DFT results

Within B2GP-PLYP-D3(BJ)//ωB97X-D3(BJ), gaseous SrBr2 (name: strontium dibromide) (remark: not checked against measurements) is found to have a vertical ionization energy of 9.60 eV, an adiabatic ionisation energy of 8.74 eV, an EA_vert of 1.02 eV, an EA_ad of 1.19 eV and a vertical photodetachment energy of the anion of 1.31 eV. Within PBE0-D3(BJ)//ωB97X-D3(BJ), gaseous Pt(OH)2 (name: dihydroxoplatinum) (remark: not checked against measurements; a ground state's spin is unsure) is found to have a vertical ionization energy of 9.63 eV, an adiabatic ionisation energy of 9.54 eV, an EA_vert of 2.14 eV and an EA_ad of 2.38 eV.